- triclinic Cs<sub>2</sub>AcPu<sub>2</sub>O<sub>7</sub> (space group P1): HSE06 calculated smallest direct gap 2.53 eV
- tetragonal RbGdSe<sub>4</sub> (space group P4/nbm): r²SCAN+rVV10 mean atomic spin moment of gadolinium including its induced spin density 7 Bohr magnetons
- AgCoF4 (space group Cmmm): r²SCAN+U shifted to the HSE06 gap calculated absorption onset energy minus bandgap 0.11 eV, direct-transition absorption onset at α = 10 × 10⁴ cm⁻¹ 2.33 eV, direct contribution to the absorption coefficient at 589 nm 0.00 per μm, ideal PCE at 0.5 μm absorber thickness (direct transitions only) 16.3 %
- trigonal Cs<sub>3</sub>Rb<sub>2</sub>NpF<sub>9</sub> (space group P-3m1): r²SCAN+U Np local moment 2.57 Bohr magnetons
- monoclinic SbAsSe<sub>3</sub> (space group P2<sub>1</sub>/m): r²SCAN+rVV10 hydrostatic pressure coefficient of the energy gap -68.6 meV/GPa, calculated volume deformation potential of the band gap a<sub>V</sub> 1.61 eV, incompressibility K 23.5 GPa
- MnHfN2 (space group I41/amd): r2SCAN R at λ = 450 nm 24 %, R at λ = 550 nm 18 %, R at λ = 633 nm 19 %, R at λ = 650 nm 18 %
- tetragonal PaMo<sub>4</sub>O<sub>12</sub> (space group I4/mmm): r²SCAN+U cell volume per atom 13.3 Å³ per atom
- monoclinic Rb<sub>3</sub>PrTm<sub>2</sub>Te<sub>6</sub> (space group C2/m): HSE06 (remark: 4f levels left out) calculated energy gap 1.95 eV